Simulation summary

When an O atom (bonded to 2 In and 1 Ga; 2.51 Å from the defect) at interstitial H (charge -1; as H on metal; nearest metals In at 1.8 Å, In at 2.6 Å, In at 2.9 Å, In at 3.0 Å and In at 3.1 Å) in amorphous In-Ga-Zn oxide (In:Ga:Zn = 10:1:1) is calculated with LAK on r2SCAN geometries (remark: such values missed their lab check; a learned potential made the glass; the structure isn't a minimum in HSE06; usually not the lowest form at this charge), the nuclear quadrupole coupling constant C_Q of ¹⁷O is 5.16 MHz.
When an O atom (bonded to 1 In, 1 Ga and 2 Zn; 3.86 Å from the defect) at interstitial H (charge +1; as a hydroxyl; nearest metals Zn at 2.4 Å, In at 2.7 Å, In at 2.8 Å, Zn at 2.9 Å and Ga at 3.2 Å) in amorphous oxide with a metal composition of In:Ga:Zn = 1:4:1 is calculated with LAK on r2SCAN geometries (remark: such values missed their lab check; a learned potential made the glass), the nuclear quadrupole coupling constant C_Q of ¹⁷O is 3.32 MHz.
When an O atom (bonded to 4 Ga; 3.93 Å from the defect) at interstitial H (charge -1; as a hydroxyl; nearest metals Ga at 2.2 Å, Ga at 2.4 Å, In at 2.7 Å, In at 3.0 Å and Ga at 3.2 Å) in amorphous indium-gallium oxide (1:5 In:Ga) is calculated with LAK on r2SCAN geometries (remark: such values missed their lab check; a learned potential made the glass; metals trap two of the electrons, and in HSE06 such forms are almost never as stable as charge +1; includes a lasting rearrangement of the glass), the nuclear quadrupole coupling constant C_Q of ¹⁷O is 2.55 MHz.
We ran LAK on r2SCAN geometries on an O atom (neighbours In at 2.10 Å (which has 6 O), In at 2.11 Å (5 O), In at 2.14 Å (6 O); 2.56 Å from the defect) at an O vacancy holding two H (charge 0; as two H on metals; the missing O was bonded to 3 In; nearest metals In at 2.0 Å, In at 2.3 Å, In at 2.5 Å, Zn at 2.9 Å and In at 3.4 Å) in amorphous indium-zinc oxide (5:1 In:Zn) (remark: such values missed their lab check; a learned potential made the glass) and found that its nuclear quadrupole coupling constant C_Q of ¹⁷O is 3.97 MHz and its quadrupole asymmetry parameter η is 0.56.
We ran DFT (r2SCAN) on an O atom (bonded to 1 Ga and 3 Zn at 1.81 to 2.17 Å) in amorphous oxide with a metal composition of In:Ga:Zn = 1:3:2 (pristine, quenched model 8) (remark: such values missed their lab check; a learned potential made the glass) and found that its nuclear quadrupole coupling constant C_Q of ¹⁷O is 3.67 MHz and its quadrupole asymmetry parameter η is 0.76.
We ran DFT (r2SCAN) on an O atom (bonded to 3 Ga; 2.89 Å from the defect) at an O vacancy (charge 0; the missing O was bonded to 1 In and 2 Ga; nearest metals Ga at 1.4 Å, Ga at 1.5 Å, In at 3.3 Å, In at 3.4 Å and Ga at 3.5 Å) in amorphous In-Ga-Zn oxide (In:Ga:Zn = 1:2:1) (remark: such values missed their lab check; a learned potential made the glass; includes a lasting rearrangement of the glass) and found that its nuclear quadrupole coupling constant C_Q of ¹⁷O is 6.38 MHz and its quadrupole asymmetry parameter η is 0.19.
We ran HSE06 on r2SCAN geometries on an O atom (bonded to 1 Ga and 3 Zn at 1.90 to 2.09 Å) in amorphous oxide with a metal composition of In:Ga:Zn = 1:3:6 (pristine, quenched model 5) (remark: such values missed their lab check; a learned potential made the glass; the sign means little, as η is near 1) and found that its nuclear quadrupole coupling constant C_Q of ¹⁷O is 2.68 MHz.
When an O atom (bonded to 1 In and 2 Ga; 2.58 Å from the defect) at interstitial H (charge -1; as H on metal; nearest metals In at 1.8 Å, In at 1.9 Å, Ga at 2.6 Å, Ga at 3.0 Å and Ga at 3.1 Å) in amorphous In-Ga oxide (In:Ga = 1:2) is calculated with HSE06 on r2SCAN geometries (remark: such values missed their lab check; a learned potential made the glass; usually not the lowest form at this charge; includes a lasting rearrangement of the glass), the nuclear quadrupole coupling constant C_Q of ¹⁷O is 5.24 MHz.
When an O atom (bonded to 2 In and 2 Zn; 2.88 Å from the defect) at an O vacancy holding one H (charge +1; as H on metal; the missing O was bonded to 1 Ga and 3 Zn; nearest metals Zn at 1.8 Å, Zn at 1.8 Å, Zn at 2.2 Å, Ga at 2.7 Å and Zn at 3.3 Å) in amorphous In-Ga-Zn oxide (In:Ga:Zn = 1:1:2) is calculated with HSE06 on r2SCAN geometries (remark: such values missed their lab check; a learned potential made the glass), the nuclear quadrupole coupling constant C_Q of ¹⁷O is 1.70 MHz.
When an O atom (bonded to 1 In, 1 Ga and 1 Zn; 2.75 Å from the defect) at interstitial H (charge -1; as H on metal; nearest metals Zn at 1.6 Å, Zn at 1.8 Å, Zn at 2.7 Å, Zn at 3.0 Å and Ga at 3.1 Å) in amorphous oxide with a metal composition of In:Ga:Zn = 1:1:4 is calculated with DFT (r2SCAN) (remark: such values missed their lab check; a learned potential made the glass; usually not the lowest form at this charge), the nuclear quadrupole coupling constant C_Q of ¹⁷O is 4.26 MHz and the quadrupole asymmetry parameter η is 0.58.
When an O atom (bonded to 3 Ga; 3.89 Å from the defect) at an O vacancy holding one H (charge +1; as H on metal; the missing O was bonded to 3 Ga; nearest metals Ga at 1.8 Å, Ga at 2.1 Å, Ga at 2.4 Å, Ga at 3.2 Å and Ga at 3.5 Å) in amorphous form of Ga2O3 is calculated with HSE06 on r2SCAN geometries (remark: such values missed their lab check; a learned potential made the glass), the nuclear quadrupole coupling constant C_Q of ¹⁷O is 5.68 MHz.
We ran LAK on r2SCAN geometries on an O atom (bonded to 1 In and 2 Zn; to 2 In and 2 Zn without the defect; 2.50 Å from the defect) at an O vacancy (charge +2; the missing O was bonded to 1 Ga and 3 Zn; nearest metals Zn at 2.3 Å, Zn at 2.4 Å, Zn at 2.6 Å, Ga at 3.0 Å and Zn at 3.4 Å) in amorphous oxide with a metal composition of In:Ga:Zn = 2:1:3 (remark: such values missed their lab check; a learned potential made the glass) and found that its nuclear quadrupole coupling constant C_Q of ¹⁷O is 4.91 MHz.
When an O atom (bonded to 1 Ga and 2 Zn; 3.45 Å from the defect) at an O vacancy (charge +2; the missing O was bonded to 2 Ga and 1 Zn; nearest metals Zn at 2.0 Å, Ga at 2.2 Å, Ga at 2.9 Å, Zn at 3.3 Å and Ga at 3.5 Å) in amorphous gallium-zinc oxide (1:1 Ga:Zn) is calculated with LAK on r2SCAN geometries (remark: such values missed their lab check; a learned potential made the glass), the nuclear quadrupole coupling constant C_Q of ¹⁷O is 3.71 MHz.
When an O atom (bonded to 3 Ga; 3.43 Å from the defect) at an O vacancy (charge +2; the missing O was bonded to 3 Ga; nearest metals Ga at 1.8 Å, Ga at 2.0 Å, Ga at 2.4 Å, Ga at 3.2 Å and Ga at 3.2 Å) in amorphous gallium-zinc oxide (5:1 Ga:Zn) is calculated with DFT (r2SCAN) (remark: such values missed their lab check; a learned potential made the glass), the nuclear quadrupole coupling constant C_Q of ¹⁷O is 4.34 MHz and the quadrupole asymmetry parameter η is 0.81.
We ran HSE06 on r2SCAN geometries on an O atom (bonded to 2 In and 1 Zn; 1.53 Å from the defect) at interstitial H (charge +1; as a hydroxyl; nearest metals In at 2.6 Å, Zn at 2.6 Å, In at 2.6 Å, In at 2.7 Å and In at 3.2 Å) in amorphous In-Zn oxide (In:Zn = 1:1) (remark: such values missed their lab check; a learned potential made the glass) and found that its nuclear quadrupole coupling constant C_Q of ¹⁷O is 2.99 MHz.
We ran DFT (r2SCAN) on an O atom (bonded to 3 In at 2.03 to 2.13 Å) in amorphous indium-gallium oxide (2:1 In:Ga) (pristine, quenched model 8) (remark: such values missed their lab check; a learned potential made the glass) and found that its nuclear quadrupole coupling constant C_Q of ¹⁷O is 4.83 MHz and its quadrupole asymmetry parameter η is 0.35.
We ran LAK on r2SCAN geometries on an O atom (bonded to 2 In and 2 Ga; 2.70 Å from the defect) at an O vacancy holding two H (charge 0; as two H on metals; the missing O was bonded to 4 In; nearest metals In at 2.1 Å, In at 2.2 Å, In at 2.3 Å, In at 2.4 Å and Ga at 3.2 Å) in amorphous oxide with a metal composition of In:Ga:Zn = 4:1:1 (remark: such values missed their lab check; a learned potential made the glass) and found that its nuclear quadrupole coupling constant C_Q of ¹⁷O is 3.80 MHz.
When an O atom (bonded to 1 In and 3 Zn; 2.57 Å from the defect) at interstitial H (charge +1; as a hydroxyl; nearest metals Zn at 2.4 Å, Zn at 2.6 Å, In at 2.7 Å, In at 2.9 Å and In at 2.9 Å) in amorphous indium-zinc oxide (2:1 In:Zn) is calculated with HSE06 on r2SCAN geometries (remark: such values missed their lab check; a learned potential made the glass), the nuclear quadrupole coupling constant C_Q of ¹⁷O is -3.18 MHz.
When an O atom (bonded to 3 In and 1 Ga at 2.00 to 2.31 Å) in amorphous oxide with a metal composition of In:Ga:Zn = 3:1:1 (pristine, quenched model 7) is calculated with DFT (r2SCAN) (remark: such values missed their lab check; a learned potential made the glass), the nuclear quadrupole coupling constant C_Q of ¹⁷O is -1.99 MHz and the quadrupole asymmetry parameter η is 0.82.
When an O atom (neighbours Zn at 1.96 Å (which has 4 O), Zn at 1.99 Å (4 O), In at 2.17 Å (6 O), In at 2.21 Å (5 O); 2.61 Å from the defect) at interstitial H (charge -1; as H on metal; nearest metals Zn at 1.8 Å, In at 2.0 Å, Zn at 2.8 Å, Zn at 3.0 Å and In at 3.0 Å) in amorphous indium-zinc oxide (1:2 In:Zn) is calculated with DFT (r2SCAN) (remark: such values missed their lab check; a learned potential made the glass; usually not the lowest form at this charge; the sign means little, as η is near 1), the nuclear quadrupole coupling constant C_Q of ¹⁷O is 1.60 MHz and the quadrupole asymmetry parameter η is 0.82.
When an O atom (bonded to 1 Ga and 3 Zn; 3.78 Å from the defect) at interstitial H (charge +1; as a hydroxyl; nearest metals Zn at 2.4 Å, Zn at 2.6 Å, Zn at 3.1 Å, Ga at 3.1 Å and Zn at 3.1 Å) in amorphous gallium-zinc oxide (1:5 Ga:Zn) is calculated with DFT (r2SCAN) (remark: such values missed their lab check; a learned potential made the glass), the nuclear quadrupole coupling constant C_Q of ¹⁷O is -3.25 MHz and the quadrupole asymmetry parameter η is 0.76.
When an O atom (bonded to 1 In, 2 Ga and 1 Zn; to 1 In, 1 Ga and 1 Zn without the defect; 3.33 Å from the defect) at interstitial H (charge +1; as a hydroxyl; nearest metals Ga at 2.6 Å, In at 2.7 Å, In at 2.7 Å, Zn at 3.2 Å and Ga at 3.2 Å) in amorphous oxide with a metal composition of In:Ga:Zn = 2:3:1 is calculated with HSE06 on r2SCAN geometries (remark: such values missed their lab check; a learned potential made the glass; includes a lasting rearrangement of the glass), the nuclear quadrupole coupling constant C_Q of ¹⁷O is 3.46 MHz.
We ran HSE06 on r2SCAN geometries on an O atom (bonded to 3 In and 1 Zn; 3.43 Å from the defect) at an O vacancy with one H 4.6 Å away (charge +1; as H on metal; the missing O was bonded to 1 In and 3 Zn; the metals nearest to the vacant site are Zn at 1.9 Å, Zn at 2.3 Å, In at 2.6 Å, Zn at 2.9 Å and Ga at 3.2 Å) in InGaZnO4 (amorphous, quench rate = 270 K/ps) (remark: such values missed their lab check; a learned potential made the glass; includes a lasting rearrangement of the glass) and found that its nuclear quadrupole coupling constant C_Q of ¹⁷O is 3.23 MHz.
When an O atom (bonded to 2 In and 1 Ga; 3.70 Å from the defect) at an O vacancy holding one H (charge +1; as H on metal; the missing O was bonded to 1 In and 2 Ga; nearest metals Ga at 1.6 Å, In at 2.1 Å, Ga at 2.1 Å, In at 3.5 Å and Ga at 3.7 Å) in amorphous indium-gallium oxide (1:1 In:Ga) is calculated with DFT (r2SCAN) (remark: such values missed their lab check; a learned potential made the glass), the nuclear quadrupole coupling constant C_Q of ¹⁷O is 4.23 MHz and the quadrupole asymmetry parameter η is 0.55.